First-principles data

## Ta2N [P-31m], Mn migration by the vacancy mechanism, on Ta's site, paired with a vacancy of Ta
PBEsol on r²SCAN geometries results
remark: not checked against measurements; activation energies built on it missed their lab check
migration barrier within the (001) plane: 3.06 eV
upper bound on the barrier to 3D long-range migration, E_m: 3.57 eV
highest transition-state energy among the impurity hops, referenced to the ground-state impurity–vacancy complex: 2.18 eV

## reaction H2* → 2 H* on Si/Ti-terminated C54-TiSi2(131) (axes a < b < c)
RPBE//rev-vdW-DF2 results
remark: not checked against measurements
ΔE of reaction with adsorbates at infinite separation: -0.02 eV

## amorphous Si3N4 surface with 4.3 NH2 nm⁻² and 4.3 NH nm⁻², reaction [C8H17O3P]H* + RuO4 → [C8H17O3P]ORuO2(OH)* at a full inhibitor layer of octylphosphonic acid (bound by OctPO3H2 + NH2* → PC8H18O3* + NH3; 4.3 per nm²), less one molecule per cell,, 1.16 nm² cell, gas at 10 Pa
transition-state theory on optB88-vdW//r²SCAN+rVV10 results
remark: not checked against measurements; an unconfirmed saddle; its edge-sharing tetrahedra may be unusually reactive; one patch of a glass that a learned potential made; the reference layer relaxed to a lower form; the slab has a lower form; with estimated vibrations
activation energy for reaction out of the adsorbed state from the Arrhenius equation at 250 °C: 0.93 eV
log10 k_fwd (k_fwd in s⁻¹, adsorbed reactant) at 250 °C: 3.0
log10 of the reverse rate constant in s⁻¹ at 250 °C: -2.9
log10 γ (γ = reaction probability per collision) at 250 °C: -9.1

## amorphous Al2O3 with 7.2×10¹⁴ OH/cm², reaction [C6H6N]* + GaMe3 → Me* + [C6H6N]GaMe2 (GaMe3 = trimethylgallium) at a full inhibitor layer of aniline (bound by aniline + OH* → C6H6N* + H2O; 4.5 per nm²), less one molecule per cell,, 1.11 nm² cell, gas at 10 Pa
transition-state theory on HSE06-D3(BJ)//r²SCAN+rVV10 results
remark: not checked against measurements; an unconfirmed saddle; one patch of a glass that a learned potential made; the slab has a lower form; with estimated vibrations
log10 of the site-normalized net reaction rate in s⁻¹ at 150 °C, with competing channels neglected: -8.8
log10 of the site-normalized net reaction rate in s⁻¹ at 250 °C, with competing channels neglected: -7.8
log10 of the site-normalized net reaction rate in s⁻¹ at 350 °C, with competing channels neglected: -7.0